Simulation summary

At the DFT-r2SCAN level, K4Cu4Sn5Sb7 [R3m] shows a theoretical band-gap energy of 0.0 eV.